Calculated properties

Calculations on an O atom (neighbours Ga at 1.86 Å (which has 4 O), In at 2.04 Å (3 O), Zn at 2.06 Å (4 O); 2.55 Å from the defect) at an O vacancy holding one H (charge 0; as H on metal; the missing O was bonded to 2 In, 1 Ga and 1 Zn; nearest metals Ga at 1.8 Å, Zn at 1.8 Å, In at 2.3 Å, In at 3.5 Å and In at 3.6 Å) in amorphous InGaZnO4 (cooled at 270 K/ps) with r2SCAN meta-GGA (remark: not checked against measurements; a learned potential made the glass; this form is never the stable one in HSE06) yield a ¹⁷O a_iso of -43.1 MHz, a ¹⁷O hyperfine tensor eigenvalue closest to zero of -25.0 MHz, a principal ¹⁷O HFCC (middle in magnitude) of -25.6 MHz and a ¹⁷O hyperfine principal value (largest in magnitude) of -78.8 MHz. With HSE06 on r2SCAN geometries, we obtain for an O atom (neighbours Zn at 1.94 Å (which has 4 O), In at 2.14 Å (6 O), In at 2.23 Å (6 O), In at 2.38 Å (4 O); 2.79 Å from the defect) at an O vacancy (charge +1; the missing O was bonded to 3 In; nearest metals In at 1.8 Å, In at 2.3 Å, In at 3.4 Å, In at 3.6 Å and In at 3.7 Å) in amorphous In-Zn-O with In:Zn = 2:1 (remark: not checked against measurements; a learned potential made the glass; it may ionize in a larger cell; this form is never the stable one in HSE06) a ¹⁷O a_iso of -64.5 MHz, a ¹⁷O hyperfine tensor eigenvalue closest to zero of -55.6 MHz, a principal ¹⁷O HFCC (middle in magnitude) of -55.8 MHz and a ¹⁷O hyperfine principal value (largest in magnitude) of -82.0 MHz. Calculations on an O atom (neighbours Ga at 1.85 Å (which has 3 O), Ga at 1.85 Å (4 O), Ga at 1.92 Å (5 O); 2.95 Å from the defect) at an O vacancy (charge +1; the missing O was bonded to 1 In and 2 Ga; nearest metals Ga at 1.7 Å, Ga at 2.2 Å, In at 2.5 Å, Ga at 3.1 Å and Ga at 3.4 Å) in amorphous In-Ga-Zn oxide (In:Ga:Zn = 1:4:1) with HSE06 on r2SCAN geometries (remark: not checked against measurements; a learned potential made the glass; this form is never the stable one in HSE06) yield a ¹⁷O a_iso of -70.3 MHz, a ¹⁷O hyperfine tensor eigenvalue closest to zero of -58.8 MHz, a principal ¹⁷O HFCC (middle in magnitude) of -59.2 MHz and a ¹⁷O hyperfine principal value (largest in magnitude) of -92.8 MHz. Calculations on an O atom (neighbours Ga at 1.85 Å (which has 3 O), Ga at 1.85 Å (4 O), Zn at 1.94 Å (3 O); 2.44 Å from the defect) at an O vacancy (charge +1; the missing O was bonded to 3 Ga and 1 Zn; nearest metals Ga at 1.6 Å, Zn at 2.2 Å, Ga at 2.5 Å, Ga at 2.5 Å and Ga at 3.2 Å) in amorphous Ga-Zn-O with Ga:Zn = 5:1 with HSE06 on r2SCAN geometries (remark: not checked against measurements; a learned potential made the glass; this form is never the stable one in HSE06) yield a ¹⁷O a_iso of -82.0 MHz, a ¹⁷O hyperfine tensor eigenvalue closest to zero of -70.0 MHz, a principal ¹⁷O HFCC (middle in magnitude) of -71.0 MHz and a ¹⁷O hyperfine principal value (largest in magnitude) of -105 MHz. With HSE06 on r2SCAN geometries, we obtain for an O atom (neighbours Zn at 1.84 Å (which has 3 O), Zn at 1.97 Å (4 O), Zn at 1.98 Å (5 O); 3.31 Å from the defect) at an O vacancy (charge +1; the missing O was bonded to 2 In and 2 Zn; nearest metals Zn at 2.0 Å, In at 2.1 Å, In at 2.3 Å, Zn at 2.4 Å and In at 3.2 Å) in amorphous 1:1:2 indium-gallium-zinc oxide (remark: not checked against measurements; a learned potential made the glass; this form is never the stable one in HSE06) a ¹⁷O a_iso of -24.7 MHz, a ¹⁷O hyperfine tensor eigenvalue closest to zero of -15.6 MHz, a principal ¹⁷O HFCC (middle in magnitude) of -15.7 MHz and a ¹⁷O hyperfine principal value (largest in magnitude) of -42.8 MHz. With HSE06 on r2SCAN geometries, we obtain for an O atom (neighbours Ga at 1.88 Å (which has 3 O), Zn at 2.03 Å (4 O), Zn at 2.04 Å (4 O), Zn at 2.10 Å (4 O); 3.47 Å from the defect) at an O vacancy holding one H (charge 0; as H on metal; the missing O was bonded to 1 Ga and 3 Zn; nearest metals Ga at 1.7 Å, Zn at 2.0 Å, Zn at 2.0 Å, Zn at 2.2 Å and Zn at 3.1 Å) in amorphous Ga-Zn oxide (Ga:Zn = 1:5) (remark: not checked against measurements; a learned potential made the glass; this form is never the stable one in HSE06) a ¹⁷O a_iso of -47.8 MHz, a ¹⁷O hyperfine tensor eigenvalue closest to zero of -35.6 MHz, a principal ¹⁷O HFCC (middle in magnitude) of -36.0 MHz and a ¹⁷O hyperfine principal value (largest in magnitude) of -71.8 MHz. With LAK on r2SCAN geometries, we obtain for an O atom (neighbours Ga at 1.89 Å (which has 4 O), In at 2.22 Å (4 O), In at 2.27 Å (5 O), In at 2.41 Å (5 O); 3.0 Å from the defect) at an O vacancy (charge +1; the missing O was bonded to 3 In; nearest metals In at 2.0 Å, In at 2.1 Å, In at 2.5 Å, Zn at 3.4 Å and Ga at 3.5 Å) in amorphous 2:3:1 indium-gallium-zinc oxide (remark: not checked against measurements; a learned potential made the glass; this form is never the stable one in HSE06) a ¹⁷O a_iso of -97.0 MHz, a ¹⁷O hyperfine tensor eigenvalue closest to zero of -84.0 MHz, a principal ¹⁷O HFCC (middle in magnitude) of -84.0 MHz and a ¹⁷O hyperfine principal value (largest in magnitude) of -122 MHz. With r2SCAN meta-GGA, we obtain for an O atom (neighbours Ga at 1.82 Å (which has 4 O), Zn at 1.89 Å (4 O), Zn at 1.90 Å (4 O); 2.8 Å from the defect) at an O vacancy (charge +1; the missing O was bonded to 2 Ga and 2 Zn; nearest metals Zn at 1.6 Å, Ga at 1.8 Å, Ga at 2.3 Å, Zn at 2.4 Å and Ga at 3.4 Å) in amorphous In-Ga-Zn oxide (In:Ga:Zn = 1:3:2) (remark: not checked against measurements; a learned potential made the glass; this form is never the stable one in HSE06) a ¹⁷O a_iso of -39.9 MHz, a ¹⁷O hyperfine tensor eigenvalue closest to zero of -28.5 MHz, a principal ¹⁷O HFCC (middle in magnitude) of -28.7 MHz and a ¹⁷O hyperfine principal value (largest in magnitude) of -62.5 MHz. Calculations on an O atom (neighbours Ga at 1.83 Å (which has 4 O), Ga at 1.85 Å (4 O), In at 2.18 Å (5 O); 3.12 Å from the defect) at an O vacancy (charge +1; the missing O was bonded to 1 In and 2 Ga; nearest metals Ga at 2.1 Å, In at 2.1 Å, Ga at 2.6 Å, Ga at 2.9 Å and Ga at 3.4 Å) in amorphous In-Ga-O with In:Ga = 1:5 with r2SCAN meta-GGA (remark: not checked against measurements; a learned potential made the glass; it may ionize in a larger cell; this form is never the stable one in HSE06) yield a ¹⁷O a_iso of -61.8 MHz, a ¹⁷O hyperfine tensor eigenvalue closest to zero of -59.0 MHz, a principal ¹⁷O HFCC (middle in magnitude) of -59.2 MHz and a ¹⁷O hyperfine principal value (largest in magnitude) of -67.2 MHz. With r2SCAN meta-GGA, we obtain for an O atom (neighbours In at 2.04 Å (which has 4 O), In at 2.15 Å (6 O), In at 2.20 Å (5 O), In at 2.24 Å (6 O); 2.71 Å from the defect) at an O vacancy (charge +1; the missing O was bonded to 3 In and 1 Ga; nearest metals In at 1.9 Å, Ga at 2.2 Å, In at 2.7 Å, In at 3.4 Å and In at 3.6 Å) in amorphous 2:1:1 indium-gallium-zinc oxide (remark: not checked against measurements; a learned potential made the glass; this form is never the stable one in HSE06) a ¹⁷O a_iso of -60.6 MHz, a ¹⁷O hyperfine tensor eigenvalue closest to zero of -51.0 MHz, a principal ¹⁷O HFCC (middle in magnitude) of -51.3 MHz and a ¹⁷O hyperfine principal value (largest in magnitude) of -79.4 MHz. Calculations on an O atom (neighbours Zn at 2.08 Å (which has 4 O), In at 2.17 Å (4 O), In at 2.22 Å (5 O), In at 2.35 Å (5 O); 2.0 Å from the defect) at an O vacancy (charge +1; the missing O was bonded to 4 In; nearest metals In at 1.9 Å, In at 2.1 Å, In at 2.1 Å, In at 2.5 Å and Zn at 3.2 Å) in amorphous 5:1:3 indium-gallium-zinc oxide with HSE06 on r2SCAN geometries (remark: not checked against measurements; a learned potential made the glass; the structure isn't a minimum in HSE06; it may ionize in a larger cell; this form is never the stable one in HSE06) yield a ¹⁷O a_iso of -84.0 MHz, a ¹⁷O hyperfine tensor eigenvalue closest to zero of -73.0 MHz, a principal ¹⁷O HFCC (middle in magnitude) of -74.0 MHz and a ¹⁷O hyperfine principal value (largest in magnitude) of -106 MHz. With LAK on r2SCAN geometries, we obtain for an O atom (neighbours Ga at 1.87 Å (which has 4 O), Zn at 1.98 Å (4 O), Ga at 2.21 Å (4 O), Zn at 2.21 Å (4 O), Zn at 2.49 Å (5 O); 2.88 Å from the defect) at an O vacancy (charge +1; the missing O was bonded to 1 Ga and 2 Zn; nearest metals Zn at 1.8 Å, Ga at 1.8 Å, Ga at 2.8 Å, Zn at 2.9 Å and Zn at 3.4 Å) in amorphous 1:3:6 indium-gallium-zinc oxide (remark: not checked against measurements; a learned potential made the glass; it may ionize in a larger cell; this form is never the stable one in HSE06) a ¹⁷O a_iso of -66.0 MHz, a ¹⁷O hyperfine tensor eigenvalue closest to zero of -59.1 MHz, a principal ¹⁷O HFCC (middle in magnitude) of -59.5 MHz and a ¹⁷O hyperfine principal value (largest in magnitude) of -79.4 MHz. Calculations on an O atom (neighbours Ga at 1.88 Å (which has 4 O), In at 2.11 Å (5 O), In at 2.14 Å (5 O); 2.93 Å from the defect) at an O vacancy (charge +1; the missing O was bonded to 4 In; nearest metals In at 2.2 Å, In at 2.3 Å, In at 2.3 Å, Ga at 3.3 Å and Ga at 3.6 Å) in amorphous In-Ga oxide (In:Ga = 1:2) with r2SCAN meta-GGA (remark: not checked against measurements; a learned potential made the glass; it may ionize in a larger cell; this form is never the stable one in HSE06) yield a ¹⁷O a_iso of -94.0 MHz, a ¹⁷O hyperfine tensor eigenvalue closest to zero of -82.0 MHz, a principal ¹⁷O HFCC (middle in magnitude) of -82.0 MHz and a ¹⁷O hyperfine principal value (largest in magnitude) of -119 MHz. Calculations on an O atom (neighbours Ga at 1.82 Å (which has 3 O), Zn at 1.88 Å (4 O), Zn at 2.06 Å (4 O); 3.15 Å from the defect) at an O vacancy (charge +1; the missing O was bonded to 1 In, 2 Ga and 1 Zn; nearest metals Ga at 1.9 Å, Zn at 2.0 Å, In at 2.3 Å, Ga at 2.5 Å and Ga at 3.1 Å) in amorphous 1:2:1 indium-gallium-zinc oxide with HSE06 on r2SCAN geometries (remark: not checked against measurements; a learned potential made the glass; this form is never the stable one in HSE06) yield a ¹⁷O a_iso of -25.4 MHz, a ¹⁷O hyperfine tensor eigenvalue closest to zero of -12.9 MHz, a principal ¹⁷O HFCC (middle in magnitude) of -12.9 MHz and a ¹⁷O hyperfine principal value (largest in magnitude) of -50.4 MHz. With LAK on r2SCAN geometries, we obtain for an O atom (neighbours Ga at 1.89 Å (which has 4 O), Ga at 1.93 Å (4 O), Ga at 2.00 Å (5 O); 2.53 Å from the defect) at an O vacancy (charge +1; the missing O was bonded to 3 Ga; nearest metals Ga at 1.8 Å, Ga at 1.8 Å, Ga at 2.8 Å, Ga at 3.1 Å and Ga at 3.6 Å) in glassy Ga₂O₃ (remark: not checked against measurements; a learned potential made the glass; this form is never the stable one in HSE06) a ¹⁷O a_iso of -106 MHz, a ¹⁷O hyperfine tensor eigenvalue closest to zero of -89.0 MHz, a principal ¹⁷O HFCC (middle in magnitude) of -90.0 MHz and a ¹⁷O hyperfine principal value (largest in magnitude) of -138 MHz. Calculations on an O atom (neighbours Zn at 1.97 Å (which has 3 O), Zn at 1.99 Å (4 O), Zn at 2.00 Å (4 O), In at 2.34 Å (5 O); 2.97 Å from the defect) at an O vacancy (charge +1; the missing O was bonded to 1 In and 2 Zn; nearest metals Zn at 1.7 Å, Zn at 1.9 Å, In at 2.1 Å, Zn at 3.4 Å and Zn at 3.5 Å) in amorphous In-Zn-O with In:Zn = 1:1 with LAK on r2SCAN geometries (remark: not checked against measurements; a learned potential made the glass; this form is never the stable one in HSE06) yield a ¹⁷O a_iso of -16.2 MHz, a ¹⁷O hyperfine tensor eigenvalue closest to zero of -7.9 MHz, a principal ¹⁷O HFCC (middle in magnitude) of -8.1 MHz and a ¹⁷O hyperfine principal value (largest in magnitude) of -32.6 MHz.